First-principles data

At the r²SCAN level, Ruddlesden-Popper MnO4Sr2 (under uniaxial strain of +2% in the [110] direction, other dimensions fixed) (remark: doubtful) shows an electron effective mass m* of 0.38 m_e.
At the GGA-PBE level, GeHf2O8Si (space group Cmm2, #35) shows an electron effective mass m* of 0.53 m_e.
According to GGA-PBEsol, the indium gallium yttrium nitride InGaY2N4 (space group P-42m, #111) has an electron effective mass m* of 0.22 m_e.
At the GGA-PBE level, Cl6CsKTe (space group F-43m, #216) (uniaxially strained by +2% along [110]) (remark: doubtful) shows an electron effective mass m* of 0.69 m_e.
According to GGA-PBEsol, the chromium gallium oxide CrGaO3 (space group R32, #155) ((0001) biaxial strain, ε∥ = +2.25%, ε⊥ = 0) (remark: doubtful) has an electron effective mass m* of 2.63 m_e.
At the r2SCAN+D3(BJ)-ATM level, hafnium titanate (HfTiO4) (space group Pmc2_1, #26) (-1.5% (100) biaxial strain) shows an electron effective mass m* of 1.54 m_e.
According to PBE+D4, B3O10SbZn4 (space group Cm, #8) has an electron effective mass m* of 0.94 m_e.
According to GGA-PBEsol, half-Heusler BiCoHf has an electron effective mass m* of 1.46 m_e.
According to r²SCAN, the scandium indium gallium oxide ScInGa2O6 (space group R3, #146) (lattice fixed to that of ScAl2InO6) has an electron effective mass m* of 0.34 m_e.
According to GFN1-xTB (tight binding), GeHfN8Si4 (space group R3m, #160) (-3% (10-10) biaxial strain) (remark: doubtful) has an electron effective mass m* of 2.21 m_e.
According to GGA-PBE, ScFeTa2O8 (space group Imm2) (remark: doubtful) has an electron effective mass m* of 2.12 m_e.
According to GGA-PBE, Li8Te3O (space group Pm-3m) has an electron effective mass m* of 0.39 m_e.
According to DFT-LDA, HgIPZn (space group Pmm2, #25) ((001) biaxial strain, ε∥ = +2%, ε⊥ = 0) has an electron effective mass m* of 0.15 m_e.
According to revTPSS, rock-salt BaO (space group Fm-3m) (at 1 GPa) has an electron effective mass m* of 0.46 m_e. Measurements on BaO (phase not stated) at ambient pressure find an electron mass of 0.59 m_e (600 K, Hall mobility).
According to GGA-PBEsol, MgS4SeZn4 (space group R3m, #160) (-1.2% (0001) biaxial strain) has an electron effective mass m* of 0.17 m_e.
At the GGA-PBE level, the niobium nitride Nb3N5 (space group Cmcm, #63) (uniaxially strained by +3.6% along [100]) shows an electron effective mass m* of 0.39 m_e.